Calculated properties

transition-state theory on HSE06-D3(BJ)//r²SCAN+rVV10 with a ωB97M-V cluster correction gives the reaction O-H* + AlHMe2 → O-AlMe2* + H2 (first ligand exchange) on α-cristobalite SiO2(101) with 4.9 single silanols per nm² (1.63 nm² cell) (remark: r2SCAN+rVV10 missed its lab check on barriers) a log10(r/s⁻¹) per free site from the gas at 1 Torr and 400 °C of 4.1, a log_10 k(100 °C) for barrier crossing by the adsorbed reactant (k in s⁻¹) of 3.8, a log_10 k(200 °C) for barrier crossing by the adsorbed reactant (k in s⁻¹) of 5.7, a log_10 k(300 °C) for barrier crossing by the adsorbed reactant (k in s⁻¹) of 6.9 and a log_10 k(400 °C) for barrier crossing by the adsorbed reactant (k in s⁻¹) of 7.8.
transition-state theory on ωB97M-V//r²SCAN+rVV10 with a CCSD(T) cluster correction predicts that the reaction Si3H8(g) + H* → SiH3* + Si2H6(g) (exchange with a surface group; the molecule's Si atom gives one of its own H atoms to the leaving group, and takes the surface's) at a surface Si atom on H-terminated Si(001)-(2×1) (2.36 nm² cell) (remark: not checked against measurements) has a log10(rate/s⁻¹) per free site from the gas at 1 Torr, 400 °C of -10.1, a log10(rate/s⁻¹) per free site from the gas at 1 Torr, 600 °C of -7.5, a log10(rate/s⁻¹) per free site from the gas at 1 Torr, 800 °C of -5.8, a log10(rate/s⁻¹) per free site from the gas at 1 Torr, 1000 °C of -4.6, a base-10 logarithm of the rate constant (s⁻¹) at 400 °C, with the adsorbed state as the initial state of -2.2 and a base-10 logarithm of the rate constant (s⁻¹) at 600 °C, with the adsorbed state as the initial state of 1.2.
transition-state theory on rev-vdW-DF2//r²SCAN+rVV10 gives the reaction SiHCl3(g) → SiHCl2* + Cl* (dissociative adsorption) at neighbouring atoms of two dimers in one row (bare Ge and bare Ge) on 2×1-reconstructed Si(001), otherwise H-terminated (2.36 nm² cell) (remark: r2SCAN+rVV10 missed its lab check on barriers) a log10(rate/s⁻¹) per free site from the gas at 1 Torr, 400 °C of 2.6, a log10(rate/s⁻¹) per free site from the gas at 1 Torr, 600 °C of 2.4, a log10(rate/s⁻¹) per free site from the gas at 1 Torr, 800 °C of 2.3, a log10(rate/s⁻¹) per free site from the gas at 1 Torr, 1000 °C of 2.2, a base-10 logarithm of the rate constant (s⁻¹) at 400 °C, with the adsorbed state as the initial state of 10.8 and a base-10 logarithm of the rate constant (s⁻¹) at 600 °C, with the adsorbed state as the initial state of 11.1.